Relaxed structures from a DFT study of these cases:
- N on O's site with added F near the interface of amorphous HfO2 on amorphous In2O3
- N on O's site near the interface of amorphous HfO2 on amorphous In2O3

They can include metastable forms and reference structures, such as a clean host or a free molecule. Learned potentials proposed many of the starting structures, and made any amorphous part.

A periodic cell (FHf40In52NO157, charge +5, net moment 1 μB), relaxed in r2SCAN:
251
Lattice="11 0 0 0 11 0 0 0 26.2338" pbc="T T T"
O 9.495 6.872 0.17
O 5.824 9.409 0.204
Hf 5.799 5.297 0.318
In 2.027 5.397 0.287
Hf 7.798 8.041 0.255
O 10.96 4.419 0.361
O 4.038 6.242 0.415
O 1.015 0.737 0.608
In 9.713 0.087 0.652
O 7.712 0.927 0.682
In 4.206 8.23 0.949
O 2.666 3.48 1.052
O 2.442 9.423 1.134
In 5.844 0.211 1.427
In 0.679 2.701 1.519
O 3.849 1.096 1.593
O 6.658 6.98 1.57
O 8.505 9.438 1.597
In 0.512 8.4 1.742
In 7.981 2.772 2.039
In 10.231 5.559 2.006
O 1.451 6.494 2.041
O 9.844 1.684 2.075
O 5.619 4.473 2.125
In 2.191 0.093 2.516
O 8.426 4.716 2.554
O 6.218 1.891 2.674
In 4.267 2.944 2.676
O 10.101 7.403 2.985
O 4.252 7.74 3.007
O 0.166 4.055 3.126
O 0.546 9.904 3.211
In 6.843 5.814 3.274
O 5.833 10.162 3.333
O 1.401 1.805 3.476
In 7.74 9.193 3.479
In 2.713 6.525 3.658
O 3.371 4.575 4.026
In 10.3 1.607 4.157
O 8.298 2.248 4.356
O 7.814 7.377 4.433
O 4.425 2.039 4.602
In 1.532 3.681 4.647
In 4.433 9.076 4.619
O 2.919 10.568 4.58
In 6.37 1.019 4.655
In 10.102 6.929 4.958
O 7.816 10.482 5.107
O 6.37 4.972 5.152
O 2.514 7.934 5.26
In 1.072 9.702 5.27
O 0.895 5.718 5.511
O 10.542 0.228 5.687
In 4.631 3.902 5.716
O 0.005 2.878 5.857
In 8.05 3.571 5.903
O 8.989 5.449 5.917
O 5.348 7.94 6.097
In 3.28 0.928 6.193
In 7.029 6.657 6.285
O 10.591 8.511 6.261
O 6.296 2.558 6.387
O 2.715 2.987 6.389
O 5.177 10.888 6.42
In 9.064 9.979 6.643
In 2.356 6.605 6.915
In 10.654 4.64 7.034
O 4.032 5.309 7.251
O 1.642 10.869 7.338
O 7.834 8.393 7.407
In 10.986 1.462 7.488
In 5.84 9.261 7.638
O 9.244 3.049 7.698
In 5.924 1.379 8.021
O 1.385 5 8.21
O 3.87 1.532 8.327
O 7.085 5.727 8.284
In 2.844 3.528 8.463
O 1.685 7.72 8.509
O 9.853 10.871 8.46
O 9.725 5.754 8.563
In 0.57 9.453 8.662
O 6.848 10.705 8.859
In 5.166 5.824 9.012
In 8.44 7.286 9.042
O 5.017 7.966 9.054
O 1.212 2.197 9.213
O 6.847 2.58 9.414
In 8.565 4.035 9.464
In 0.535 6.313 9.669
In 2.688 0.721 9.857
O 4.15 4.277 9.928
O 10.252 8.161 9.862
In 8.288 0.672 10.056
O 1.561 10.117 10.442
O 9.457 2.311 10.605
O 10.476 4.909 10.822
O 7.625 7.727 10.981
In 5.459 8.162 11.032
In 5.52 2.9 11.067
In 0.396 3 11.073
O 4.436 10.279 11.123
O 3.649 1.871 11.219
O 7.483 4.343 11.301
O 5.455 6.111 11.264
O 1.579 6.728 11.516
O 7.051 1.362 11.816
In 9.505 8.454 11.788
O 9.08 10.494 11.768
O 1.969 4.144 11.934
In 1.989 8.711 11.9
In 3.544 5.534 11.996
N 5.075 10.55 12.172
In 7.45 6.07 12.421
O 6.074 9.714 12.414
In 8.413 2.904 12.513
O 3.865 7.915 12.464
O 0.909 1.604 12.701
In 0.183 5.523 12.784
O 4.881 0.43 12.946
O 4.685 3.727 12.91
In 2.892 2.5 13.102
O 10.22 3.715 13.131
O 9.402 6.846 13.09
O 0.177 8.992 13.061
In 10.665 0.016 13.161
In 7.639 10.957 13.324
F 2.847 9.826 13.57
O 9.167 1.443 13.952
O 7.095 3.184 14.188
O 3.854 5.925 14.15
O 6.765 5.748 14.307
O 1.561 3.803 14.44
O 0.698 6.405 14.643
Hf 4.072 8.08 14.594
O 8.818 9.422 14.565
Hf 0.019 2.628 14.687
O 3.522 1.326 14.808
Hf 5.392 4.243 14.768
O 5.926 8.121 14.893
O 0.311 0.545 15.139
Hf 10.442 8.031 15.074
O 6.888 0.39 15.19
In 2.177 10.808 15.361
Hf 2.333 5.404 15.505
O 1.258 8.837 15.56
Hf 7.915 2.253 15.778
O 9.582 3.597 15.755
O 3.61 3.867 15.965
O 3.9 9.767 16.025
O 9.11 6.556 16.081
Hf 7.035 6.871 16.086
Hf 4.949 0.712 16.233
O 5.883 2.643 16.334
O 3.273 7.161 16.255
O 5.698 5.412 16.536
Hf 8.159 10.104 16.471
O 9.148 0.863 16.664
O 0.865 2.413 16.67
O 9.955 9.103 16.879
Hf 9.289 4.853 17.316
Hf 2.257 8.494 17.348
O 7.191 8.504 17.255
O 1.713 5.022 17.373
Hf 0.034 0.839 17.52
O 6.334 10.962 17.523
O 7.977 3.308 17.592
O 3.62 1.147 17.655
Hf 2.571 3.107 17.656
O 1.507 10.433 17.682
Hf 6.18 4.106 17.972
O 0.711 7.429 18.035
O 7.558 5.749 18.147
O 4.382 3.457 18.543
O 10.55 4.502 18.767
O 8.549 10.156 18.768
Hf 10.13 8.599 18.913
O 1.429 1.612 19.022
Hf 6.542 9.681 19.031
O 9.974 1.611 19.061
O 3.086 9.052 19.149
Hf 1.228 5.785 19.322
Hf 2.913 0.14 19.4
O 5.8 7.874 19.359
O 3.145 6.289 19.527
O 2.108 3.863 19.617
O 8.957 7.307 19.769
O 4.941 10.66 19.905
Hf 0.178 2.941 20.137
O 6.122 4.481 20.05
Hf 7.095 6.423 20.171
O 10.619 9.997 20.236
Hf 8.909 0.545 20.429
Hf 4.111 3.641 20.515
O 0.418 7.472 20.512
Hf 4.018 7.691 20.478
O 7.214 1.777 20.595
O 3.679 1.671 20.761
O 7.214 10.218 20.992
O 0.281 4.912 21.151
O 8.443 5.123 21.162
O 1.968 10.716 21.238
O 9.567 2.454 21.371
O 5.443 6.642 21.447
Hf 5.643 0.744 21.509
Hf 0.869 9.082 21.74
Hf 7.476 3.489 21.799
Hf 9.866 6.52 21.775
O 3.189 4.677 21.948
O 1.084 2.434 21.965
O 7.796 7.543 21.963
O 2.751 8.062 22.013
O 5.39 2.837 22.119
O 9.327 0.08 22.36
O 10.015 8.489 22.594
O 4.265 10.923 22.721
Hf 2.497 1.059 22.799
Hf 1.321 4.405 22.942
Hf 8.054 9.504 22.864
O 6.468 4.788 23.148
O 0.695 6.464 23.134
Hf 10.236 1.734 23.29
Hf 6.414 6.817 23.338
O 6.799 0.318 23.482
O 8.258 2.837 23.531
O 6.137 8.852 23.544
Hf 4.458 4.361 23.578
O 0.84 0.547 23.836
O 3.021 2.78 23.795
O 9.272 6.178 23.778
O 4.489 6.43 23.832
O 1.143 8.984 23.834
O 10.814 3.596 23.99
Hf 2.604 7.289 23.969
O 2.502 5.169 24.449
Hf 5.053 10.301 24.505
Hf 10.473 7.742 24.645
O 8.589 8.873 24.757
O 3.159 0.383 24.866
O 9.359 1.089 25.025
O 3.504 8.861 25.002
Hf 7.415 1.751 25.056
In 9.327 4.605 25.151
O 6.84 6.574 25.328
O 4.967 3.807 25.463
Hf 1.685 10.162 25.467
O 5.504 1.064 25.577
O 1.26 7.22 25.637
In 3.601 2.162 25.876
O 7.714 3.642 26.131
O 10.823 9.385 26.2
